Computed values

diamond cubic Si, substitutional S dopant complexed with a substitutional N dopant, charge 0, spin 1/2, about C3v symmetry, nucleus: Si with 1 S at 2.31 Å and 3 Si at 2.33 to 2.35 Å, with the most spin, mean of 3 alike; PBEsol on HSE06 geometries (remark: the cell is far too small for this state; sensitive to the k-mesh); net unpaired spin inside the atomic Voronoi polyhedron 0.051 electrons
amorphous In-Ga-Zn oxide (In:Ga:Zn = 1:3:6), O atom (bonded to 1 In and 2 Zn at 1.87 to 2.22 Å), defect-free, quenched sample 5; HSE06 on r2SCAN geometries (remark: such values missed their lab check; a learned potential made the glass); ¹⁷O quadrupolar coupling constant C_Q 1.98 MHz